Computed values

## Si₆C₅Ge [P-4m2], neutral carbon-site vacancy (V_C) (site 3 of 3), simulation box of 48 atoms
r2SCAN meta-GGA results
remark: doubtful: the cell's symmetry or starting geometry may have kept it from a lower structure
D(E) averaged from about 0.4 eV below to about 0.4 eV above EF: 0.150 states/eV per atom

## (0 1 0)-oriented MgZnS₂ surface [Pnma], slab thickness = 5.5 Å
DFT-LDA results
ionization potential: 5.93 eV

## TiCoAl₂ [P4/mmm], neutral aluminum-site vacancy (V_Al), 32-atom cell, μi = μi(pure element)
MACE-MPA-0 (machine-learned potential) results
defect formation energy: 2.93 eV

## MgBe2Te3 [Cc], (010) surface, 18.9 Å film
r2SCAN+D3(BJ) results
ionization potential: 5.51 eV

## (1 1 0)-oriented Pd₄AuSn surface [C2/m], slab thickness = 7.1 Å
DFT (PBEsol) results
E_vac − EF: 4.88 eV

## (1 0 0)-oriented BaSr₃Sb₂O surface [I4mm], slab thickness = 9.9 Å
HSE06 hybrid DFT results
ionization potential: 2.70 eV

## (0 1 0)-oriented Ca₆PdAu₅ surface [Cmmm], slab thickness = 22.6 Å
DFT (PBEsol) results
E_vac − EF: 2.92 eV

## (0 0 1)-oriented HT-TiPtGe surface, slab thickness = 3.7 Å
DFT (PBEsol) results
E_vac − EF: 4.02 eV

## (10-10)-oriented CrRh₅ surface [P-62m], slab thickness = 16.0 Å
r2SCAN+rVV10 results
surface formation energy: 3.28 J/m^2

## Mn3Ga [P63/mmc]
DFT (PBEsol) results
remark: not the ground state
D(E) averaged from about 0.2 eV below to about 0.2 eV above EF: 1.501 states/eV per atom
spin polarization near the Fermi level: 62.27 %
largest on-site spin moment: 1.023 μ_B
expt.: Mn3Ga (D0_22, I4/mmm): ordered moment = 3.29 μB (for Mn, 2b site, total magnitude, tilted 21 deg from c-axis, neutron diffraction)

## Ba₃SrMg₈ [R3m], neutral strontium-site vacancy (V_Sr), 48-atom cell, μi = μi(pure element)
DFT (PBEsol) results
defect formation energy: 1.64 eV

## Pt2CuAl [P4/mmm], Si substituting for Al, 25% Si
DFT (PBEsol) results
D(E) averaged from about 0.4 eV below to about 0.4 eV above EF: 0.221 states/eV per atom